Computed values

When VWO4 in Pbcn is calculated with DFT-HSE06 (remark: not the ground state), the magnetization M is 0.50 μ_B/atom.